Formula  Case  Method  Remark  ¹¹⁵In nuclear quadrupole coupling constant (C_Q) [MHz]  Quadrupole asymmetry parameter η
amorphous InGaZnO₄  In atom (with a share of the trapped electrons; neighbours O at 2.10, 2.18 and 2.20 Å; nearest metal Zn at 2.66 Å; 2.08 Å from the defect) at an O vacancy (charge 0; the missing O was bonded to 2 Ga and 1 Zn; nearest metals In at 2.1 Å, Zn at 2.1 Å, Ga at 2.2 Å, Ga at 2.9 Å and In at 3.2 Å)  LAK on r2SCAN geometries  such values missed their lab check, which had only other elements; a learned potential made the glass  -289  0.49